We ran PBEsol on a neutral Ta vacancy in TaFePt2 in I4/mmm (36-atom cell) and found that its mean density of states in a window of roughly ±0.4 eV centred on EF is 0.642 states/eV per atom, its spin polarization near the Fermi level is -41.25 %, its M_tot per cell is 21.85 μB and its maximum spin magnetic moment on a single atom is 2.678 μB.